DFT results

## F|Si3|CH3 at +2.1% strain with 17×10¹² holes per cm²
VASP (PBE, rigid bands) results
Stark contribution to the band-gap shift: 15 meV

## H|Si1Ge2Si1|CH3 at −3% strain with 16.5×10¹² holes per cm²
VASP (PBE, rigid bands) results
Stark contribution to the band-gap shift: -30 meV

## CN/Ge1Si1Ge1Si1Ge1/F under 3% compressive strain at an electron density of 8.3×10¹² cm⁻²
Quantum ESPRESSO (PBE, charged gate) results
Stark contribution to the band-gap shift: -116 meV
gate voltage Vg: -2.83 V
capacitance-equivalent thickness (CET): 1.82 nm

## ultrathin H–Si5–H layer stretched by 3% and carrying 2.4×10¹³ holes per square centimeter
r²SCAN results
Stark contribution to the band-gap shift: -59 meV
gate voltage Vg: -2.44 V
capacitance-equivalent thickness (CET): 1.76 nm

## H|Ge1Si1|H at +0.5% strain with 14.5×10¹² holes per cm²
VASP (PBE, rigid bands) results
Stark contribution to the band-gap shift: 29 meV
gate voltage Vg: -1.09 V
capacitance-equivalent thickness (CET): 1.69 nm

## H|Ge1Si2|CH3 at +1% strain with 11.5×10¹² electrons per cm²
Our DFT code (LDA, rigid bands) results
Stark contribution to the band-gap shift: 68 meV
gate voltage Vg: 1.38 V
capacitance-equivalent thickness (CET): 1.71 nm

## H|Ge2Si1|H at −0.48% strain with 6×10¹² holes per cm²
Our DFT code (LDA, charged gate) results
Stark contribution to the band-gap shift: 23 meV
gate voltage Vg: -0.433 V
capacitance-equivalent thickness (CET): 1.75 nm

## H|Ge3|H at +2.8% strain with 16×10¹² holes per cm²
Quantum ESPRESSO (PBE, charged gate) results
Stark contribution to the band-gap shift: -15 meV
gate voltage Vg: -1.30 V